Computed values

When the reaction [C5H9O2]* + HfCp(NMe2)3 → NMe2* + [C5H9O2]Hf(C5H5)(NMe2)2 (HfCp(NMe2)3 = (cyclopentadienyl)tris(dimethylamido)hafnium) at a full inhibitor layer of pivalic acid (bound by tBuCOOH + OH* → C5H9O2* + H2O; 2.8 per nm²), less one molecule per cell, on amorphous SiO2 with 4.1 OH per nm² (1.45 nm² cell, gas at 10 Pa) is calculated with transition-state theory on r2SCAN+rVV10 (remark: not checked against measurements; from a constrained structure, not a true saddle; one patch of a glass that a learned potential made; the slab has a lower form; with estimated vibrations), the log10 of net reaction events per site per second at 150 °C, disregarding competing reactions is -15.3, the log10 of net reaction events per site per second at 250 °C, disregarding competing reactions is -13.3 and the log10 of net reaction events per site per second at 350 °C, disregarding competing reactions is -11.9.